At the evGW@r2SCAN level, MoW3O12 [I4mm] (at 6 GPa) shows a calculated smallest direct gap of 1.487 eV. At the HSE06 level, CuGe2As3 [Cc] (at 1 GPa) shows a calculated smallest direct gap of 0.213 eV. According to r2SCAN, C5H8BrIN2OS [P-1] has a calculated smallest direct gap of 2.703 eV. At the HSE06 level, ZnGeO3 [Cmcm] (remark: doubtful) shows a calculated smallest direct gap of 3.728 eV. At the r2SCAN level, Hf2CaSrO6 [P4/mmm] shows a calculated smallest direct gap of 4.656 eV. At the MVS level, Al6Si5 [R-3c] shows a calculated smallest direct gap of 1.346 eV. According to PBE0, BiAgBa [P6_3/mmc] (-3% biaxial strain in the (11-20) plane) (remark: doubtful: the k-points may have missed a band edge, or a crossing of bands) has a calculated smallest direct gap of 0.530 eV. According to mBJ, InKC2O6 [R-3] has a calculated smallest direct gap of 6.374 eV. At the MVS level, YGa2ScN4 [Pmm2] shows a calculated smallest direct gap of 2.691 eV. At the HISS level, CS2 [Pbcn] (at 2 GPa) shows a calculated smallest direct gap of 3.900 eV and a hole mass (harmonic mean over directions) of 0.862 m_e. At the evGW0@r2SCAN level, LiNaRb4B2P4 [Cm] shows a calculated smallest direct gap of 3.273 eV and a median energy of the optical transitions of 5.916 eV. According to HSE06@PBE, Mo2ZnMgO8 [P2] (+0.75% shear strain between [010] and [001]) has a calculated smallest direct gap of 4.218 eV. According to rev-vdW-DF2, C11H7N [P2_1] has a calculated smallest direct gap of 2.620 eV. At the DD-r2SCANH level, hexagonal La2O3 [P-3m1] (+3% shear strain between [1-100] and [0001]) shows a calculated smallest direct gap of 6.173 eV. Experimentally, La2O3 (C-form, Ia-3) has an optical gap of 5.6 eV (film, onset of strong absorption, UV absorption edge). According to r2SCAN, Al2LuLaO6 [P-3m1] (at 15 GPa) has a calculated smallest direct gap of 4.585 eV. According to WC, BiMgCsCl6 [P312] (at 3 GPa) has a calculated smallest direct gap of 3.821 eV. According to r2SCAN, C12H14N4O2 [P2_1/c] (at 4.5 GPa) has a calculated smallest direct gap of 3.373 eV. At the HSE06@PBE level, an isolated sheet of Ga2InTeSe2 (+2% uniaxial strain in its plane, at right angles to a shortest lattice vector) shows a calculated smallest direct gap of 1.756 eV. At the DD-r2SCANH level, Ag2ScNaCl6 [R3] (at 6 GPa) shows a calculated smallest direct gap of 5.628 eV. At the r2SCAN+D3(BJ) level, C7H9N [Fdd2] shows a calculated smallest direct gap of 4.417 eV. According to GW (G0W0@r2SCAN), In2Sr2Se5 [Ima2] has a calculated smallest direct gap of 0.975 eV. According to PBEsol+D3, CSe2 [P4_2/mnm] (+1.5% shear strain between [110] and [001]) has a calculated smallest direct gap of 2.078 eV. According to r2SCAN, H6SeSBr2 [R3m] (+0.5% biaxial strain in the (0001) plane) has a calculated smallest direct gap of 4.816 eV. At the HSEsol level, Al2Ga4PSb5 [P3m1] shows a calculated smallest direct gap of 0.403 eV.